Simulation summary

1. isolated system of one neutral oxygen atom and one neutral potassium atom, lowest electronic state found, head-on collision, by centre-of-mass energy: scalar-relativistic CCSD(T) (remark: not checked against measurements) turning-point distance for a collision energy of 1000 eV 0.3498 Å, turning-point distance for a collision energy of 3000 eV 0.214 Å
2. an isolated pair of neutral N and Ar atoms, lowest electronic state found, head-on collision, by centre-of-mass energy: scalar-relativistic ωB97M-V (remark: not checked against measurements) turning-point distance for a collision energy of 1000 eV 0.329 Å, turning-point distance for a collision energy of 3000 eV 0.1979 Å
3. an isolated pair of neutral N and Zn atoms, lowest electronic state found, head-on collision, by centre-of-mass energy: scalar-relativistic CCSD(T) (remark: not checked against measurements; less sure, as one determinant describes the pair poorly) turning-point distance for a collision energy of 1 eV 1.636 Å, turning-point distance for a collision energy of 3 eV 1.437 Å
4. an isolated pair of neutral He and Sc atoms, lowest electronic state found, head-on collision, by centre-of-mass energy: scalar-relativistic Hartree-Fock (remark: not checked against measurements) turning-point distance for a collision energy of 1 eV 1.869 Å, turning-point distance for a collision energy of 3 eV 1.465 Å, turning-point distance for a collision energy of 10 eV 1.143 Å, turning-point distance for a collision energy of 30 eV 0.850 Å, turning-point distance for a collision energy of 100 eV 0.555 Å, turning-point distance for a collision energy of 300 eV 0.3677 Å
5. isolated system of one neutral antimony atom and one neutral thallium atom, lowest electronic state found, head-on collision, by centre-of-mass energy: scalar-relativistic r²SCAN (remark: not checked against measurements; lacks spin-orbit coupling, which matters here) turning-point distance for a collision energy of 1 eV 2.178 Å, turning-point distance for a collision energy of 3 eV 2.036 Å, turning-point distance for a collision energy of 10 eV 1.809 Å, turning-point distance for a collision energy of 30 eV 1.565 Å, turning-point distance for a collision energy of 100 eV 1.286 Å
6. an isolated pair of neutral P and As atoms, lowest electronic state found, head-on collision, by centre-of-mass energy: scalar-relativistic PBE0 (remark: not checked against measurements) turning-point distance for a collision energy of 1 eV 1.577 Å, turning-point distance for a collision energy of 3 eV 1.527 Å, turning-point distance for a collision energy of 10 eV 1.406 Å, turning-point distance for a collision energy of 30 eV 1.221 Å, turning-point distance for a collision energy of 100 eV 0.949 Å, turning-point distance for a collision energy of 300 eV 0.712 Å
7. isolated system of one neutral fluorine atom and one neutral zinc atom, lowest electronic state found, head-on collision, by centre-of-mass energy: scalar-relativistic LDA (remark: not checked against measurements) turning-point distance for a collision energy of 1 eV 1.330 Å, turning-point distance for a collision energy of 3 eV 1.280 Å, turning-point distance for a collision energy of 10 eV 1.170 Å, turning-point distance for a collision energy of 30 eV 1.016 Å, turning-point distance for a collision energy of 100 eV 0.801 Å, turning-point distance for a collision energy of 300 eV 0.590 Å
8. an isolated pair of neutral Zr and Cd atoms, lowest electronic state found, head-on collision, by centre-of-mass energy: scalar-relativistic PBE0 (remark: not checked against measurements) turning-point distance for a collision energy of 1000 eV 0.691 Å, turning-point distance for a collision energy of 3000 eV 0.4874 Å